Calculated properties

We ran HSE on tetragonal strontium lead oxide Sr$_3$PbO$_4$ (I4mm) (remark: doubtful: it includes the strain energy of another functional's geometry) and found that its PbO–SrO mixing energy (P4/nmm endmembers as reference) is -7.581 meV/atom.

We ran HSE on SrPb3O4 (I4mm) (remark: doubtful: it includes the strain energy of another functional's geometry) and found that its PbO–SrO mixing energy (P4/nmm endmembers as reference) is 4.630 meV/atom.

We ran B3LYP on SrPbO2 (P4mm) (remark: doubtful: it includes the strain energy of another functional's geometry) and found that its PbO–SrO mixing energy (P4/nmm endmembers as reference) is 15.64 meV/atom.